Computed values

We ran r²SCAN+D3(BJ) on Zr substituting for Bi (Zr_Bi) (site 1 of 2) in monoclinic Sr2Bi2O5 (P2_1/m) (1 of 8 replaced) (remark: doubtful) and found that its net spin moment of the cell is 0.334 μB and its largest spin moment on one atom is 0.009 μB. When Zr substituting for Nb in RbNbAsO5Cl (P4/nmm) (1 in 4) is calculated with r²SCAN, the net spin moment of the cell is 1 μB and the largest spin moment on one atom is 0.485 μB. When Cl substituting for S (4-fold site) in NaAsS2 (Cc) (1 in 16) is calculated with MGGAC, the net spin moment of the cell is 1 μB and the largest spin moment on one atom is 0.344 μB. We ran GGA-PBEsol on Ti substituting for vanadium (Ti_V) in gurimite (barium orthovanadate) (1 of 4 replaced) and found that its net spin moment of the cell is 1 μB and its largest spin moment on one atom is 0.263 μB. We ran PBEsol+U on W substituting for V in tetragonal zircon BiVO4 (I41/amd) (25% W) and found that its net spin moment of the cell is 1 μB and its largest spin moment on one atom is 0.570 μB. When Nb substituting for Te in TeO3 (P6322) (1 in 12) is calculated with GGA-PBEsol, the net spin moment of the cell is 0.997 μB and the largest spin moment on one atom is 0.075 μB. When a neutral vacant Cl site (Va_Cl) in tetragonal Ag2ZnCl4 (I-4) (simulation box of 35 atoms) is calculated with SOGGA11, the net spin moment of the cell is 1 μB and the largest spin moment on one atom is 0.137 μB. We ran r²SCAN on Lu substituting for Hf (Lu_Hf) in tetragonal strontium hafnate (I4/mcm) (1 of 6 replaced) and found that its net spin moment of the cell is 0.981 μB and its largest spin moment on one atom is 0.200 μB. We ran GGA-PBEsol on a neutral vacant Cl site (Va_Cl) in trigonal RbLiTeCl6 (P312) (simulation box of 27 atoms) and found that its net spin moment of the cell is 1 μB and its largest spin moment on one atom is 0.353 μB. When N substituting for O (N_O) in monoclinic CaOF (C2/m) (1 of 8 replaced) is calculated with rMS-RPBEl, the net spin moment of the cell is 1 μB and the largest spin moment on one atom is 0.456 μB. When Mo substituting for Si (Mo_Si) (site 3 of 3) in moissanite-6H (silicon carbide) (1 of 24 replaced) is calculated with r²SCAN+rVV10, the net spin moment of the cell is 2 μB and the largest spin moment on one atom is 1.109 μB. We ran GGA-PBEsol on neutral Ag on the Nb site (Ag_Nb) in orthorhombic Ag3NbSe2Te2 (Cmm2) (simulation box of 32 atoms) (remark: doubtful: the moment doesn't fit the electron count, so bands are partly filled on this k-mesh) and found that its net spin moment of the cell is 0.668 μB and its largest spin moment on one atom is 0.091 μB. We ran MS0 on Ge substituting for Te (Ge_Te) in zinc telluride (ZnTe) (1 of 16 replaced) (remark: doubtful) and found that its net spin moment of the cell is 0.250 μB and its largest spin moment on one atom is 0.047 μB. When Zr substituting for Mg (Zr_Mg) in tetragonal magnesium germanium phosphide (MgGeP2) (I-42d) (1 of 10 replaced) is calculated with PBEsol+SOC, the net spin moment of the cell is 1.997 μB, the largest spin moment on one atom is 0.692 μB and the largest orbital moment on one atom, in size is 0.022 μB. We ran PBEsol+D3(BJ) on a neutral vacant Li site (Va_Li) in lithium fluoride (LiF) (simulation box of 32 atoms) and found that its net spin moment of the cell is 0.999 μB and its largest spin moment on one atom is 0.072 μB. We ran r²SCAN+D3(BJ)-ATM on As substituting for Te in Li8N2Te (I41md) (1 in 4) (remark: doubtful: the moment doesn't fit the electron count, so bands are partly filled on this k-mesh) and found that its net spin moment of the cell is 0.668 μB and its largest spin moment on one atom is 0.090 μB. We ran GGA-PBEsol on Ru substituting for In (Ru_In) in cubic Ni3In (Pm-3m) (12.5% Ru doping) (remark: doubtful) and found that its net spin moment of the cell is 0.593 μB. When a neutral vacant Al site (Va_Al) (site 4 of 6) in monoclinic Al8As3Sb5 (Pm) (simulation box of 64 atoms) is calculated with SCAN (remark: doubtful: the moment doesn't fit the electron count, so bands are partly filled on this k-mesh), the net spin moment of the cell is 0.690 μB and the largest spin moment on one atom is 0.116 μB. When a neutral Zn vacancy (site 3 of 3) in MgCd2Zn3Se6 (Cm) (36-atom cell) is calculated with DFT-LDA (remark: doubtful: the moment doesn't fit the electron count, so bands are partly filled on this k-mesh), the net spin moment of the cell is 1.054 μB and the largest spin moment on one atom is 0.228 μB. We ran AM05 on a neutral vacant Rb site (Va_Rb) in tetragonal RbNaMg2P2 (P4mm) (simulation box of 24 atoms) (remark: doubtful: the moment doesn't fit the electron count, so bands are partly filled on this k-mesh) and found that its net spin moment of the cell is 0.636 μB and its largest spin moment on one atom is 0.040 μB. We ran r²SCAN on Y substituting for Ta in wolframite InTaO4 (P2/c) (1 in 4) and found that its net spin moment of the cell is 2 μB and its largest spin moment on one atom is 0.597 μB. We ran DFT-LDA on Cl substituting for Se (site 1 of 2) in Mo2SSe2Te (P3m1) (25% Cl) (remark: doubtful) and found that its net spin moment of the cell is 0.000 μB and its largest spin moment on one atom is 0.000 μB. We ran DFT-LDA on Cu substituting for Cd (Cu_Cd) (site 1 of 2) in monoclinic MgCd2Zn3O6 (Pm) (1 of 4 replaced) (remark: doubtful) and found that its net spin moment of the cell is 0.000 μB and its largest spin moment on one atom is 0.000 μB. We ran rVV10 on a neutral vacant P site (Va_P) (next to 4 B) in triclinic Al3B5N5P3 (P1) (simulation box of 32 atoms) and found that its net spin moment of the cell is 1 μB and its largest spin moment on one atom is 0.117 μB.